Calculations on MgB2O4 (space group Pbcn, orthorhombic) with r2SCAN meta-GGA yield a density ρ of 2.69 g/cm3, an energy above the lowest-energy combination of other phases of 69 meV/atom and an E_coh of 6.33 eV per atom.

Calculations on neutral V_{O} in CdTi(BO3)2 (space group R-3, rhombohedral) with r2SCAN meta-GGA yield a change in net spin moment caused by a single vacancy of 0.00 μ_B.

With r²SCAN, against HSE06's band edges, we obtain for Be on Al's site in AlTaO4 (space group C2/m) an acceptor transition level relative to the valence band maximum of 1.74 eV and a trap depth of the deepest defect level, relative to the nearest band edge of 1.74 eV.

With r2SCAN meta-GGA, we obtain for the (110) surface of TaZn3 (space group Pm-3m) a work function Φ of 4.2 eV.